First-principles data

formula; case; method; remark; ¹⁷O C_Q [MHz]
low-density amorphous structure of InGaZnO4 at 4.75 grams per cubic centimetre; "O atom (bonded to 1 In, 1 Ga and 1 Zn; 3.86 Å from the defect) at an O vacancy (charge +2; the missing O was bonded to 1 In and 2 Ga; nearest metals Ga at 1.9 Å, Ga at 2.0 Å, In at 2.4 Å, Ga at 3.3 Å and Ga at 3.5 Å)"; HSE06 on r²SCAN geometries; "such values missed their lab check; a learned potential made the glass"; 4.33